First-principles data

* trigonal Mg₂ZnO₃ in P3m1, no. 156, at 12 GPa: SCAN calculated band gap 2.65 eV
* InGa3PSb3 in P3m1, -3% uniaxial strain along [1-100], other dimensions held: HSE (remark: doubtful) calculated band gap 0.23 eV
* Mn3GaN in P4/mmm: MS1 (remark: not the ground state) calculated band gap 0.00 eV
* K2AcLuSe4 in P2/m: r²SCAN calculated band gap 2.52 eV
* tetragonal AgRb₂VO₄ in I4̄2m, no. 121, at 2.5 GPa: DD-RSH-CAM calculated band gap 5.88 eV
* rhombohedral Ga₄Al₃NP₆ in R3m, no. 160: HSE calculated band gap 1.18 eV
* monoclinic IrSnTe in P2₁/c, no. 14, on the lattice of IrSnSe: r²SCAN calculated band gap 0.24 eV
* Ga3Al2BAs6 in P3m1, +0.8% biaxial strain in the (0001) plane: GGA-PBEsol (remark: doubtful: the gap is so narrow that the bands may be crossed or inverted) calculated band gap 0.05 eV
* trigonal ZrTi₄VN₆ in P3m1, no. 156: HSE calculated band gap 0.00 eV
* triclinic Ag₂GaBSSe₃ in P1, no. 1, +2% biaxial strain in the (001) plane: r2SCAN+D3(BJ)-ATM calculated band gap 1.64 eV
* Ni5AuSn6 in R-3, at 8 GPa: HSE calculated band gap 0.00 eV
* SrTe2 in I4/mcm, on the lattice of CaTe2: HSE calculated band gap 0.84 eV